Formula, Symmetry, Functional, Result
AuPtBaSb2, "P21/m, #11", r2SCAN+rVV10, minimum platinum–antimony bond distance d_min 2.66 Å; minimum gold–antimony bond distance d_min 2.83 Å; minimum barium–gold bond distance d_min 3.46 Å
NdNiO2, P4/mmm, r2SCAN+U, 5d-projected electron count per Nd site in the occupied bands 1.4; occupied Nd 5d band center relative to the Fermi level -4.88 eV; 3d-projected electron count per Ni site in the occupied bands 8.6; occupied Ni 3d band center relative to the Fermi level -2.85 eV; 2p-projected electron count per O site in the occupied bands 5.0; occupied O 2p band center relative to the Fermi level -5.14 eV
C6H6FN, "Pca21, #29", r2SCAN+rVV10, ΔE(VB1–VB2) 0.00 eV
K2SeF6, "P-3m1, #164", r²SCAN, ΔE(VB1–VB2) 2.23 eV